Simulation summary

Crystal	Case	Method	Remark	Result
β-Si3N4(0001) with surface group densities of 6.0 nm⁻² for NH2 and 6.0 nm⁻² for NH	etch step (*N)2(*NH)Si(SH) + HCl(g) → (*N)2(*NH)SiCl + H2S(g) (HCl replacing SH), 1.50 nm² slab model	r2SCAN+rVV10	the saddle may be that of another motion	ZPE correction to ETS (referenced to the separated reactants) 0.00 eV
GeSe2 glass	reaction Ge-Se + HF → Ge-F + H-Se of one molecule with one Ge-Se bond, for one 2.56 Å Ge–Se bond chosen for its low-energy transition state, attacked Ge coordinated by 2 Se, leaving Se by 2 Ge, Ge–Se–Ge angle 111°	r2SCAN+rVV10	a learned potential made the glass; other bonds change too	zero-point energy correction to the transition-state energy relative to the free gas and the empty glass 0.03 eV
hydroxylated α-cristobalite SiO2(101) surface with a single-silanol density of 4.9 OH/nm²	etch step (*O)3Si(OH) + HF(g) + NH3(g) → (*O)3SiF + H2O(g) + NH3(g) (HF replacing OH, with NH3 as the proton's relay), A = 1.63 nm² per surface cell	r2SCAN+rVV10	the saddle covers only a later part of the step	ZPE(TS) − ZPE(separated reactants) 0.21 eV
InGaZnO4 glass	reaction In-O + NH3 → In-NH2 + H-O of one molecule with one In-O bond, indium–oxygen bond of 2.13 Å taken as representative, attacked indium with 5 O neighbours, leaving oxygen bonded to 1 Ga, 2 Zn and 1 In at 110°, 114° and 116° to the bond	r2SCAN+rVV10	a learned potential made the glass; other bonds change too; rough, as the saddle's unstable mode wasn't resolved	zero-point energy correction to the transition-state energy relative to the free gas and the empty glass 0.05 eV
Nb2O5 glass	reaction Nb-O + NH3 → Nb-NH2 + H-O of one molecule with one Nb-O bond, one representative site, d(Nb–O) = 2 Å, ∠Nb–O–Nb = 148°, attacked Nb bound to 6 O, leaving O to 2 Nb	r2SCAN+rVV10	a learned potential made the glass; other bonds change too; the attacked bond doesn't fully break	zero-point energy correction to the transition-state energy relative to the free gas and the empty glass 0.01 eV; change in zero-point energy on reaction (from the free molecule and the empty glass) 0.14 eV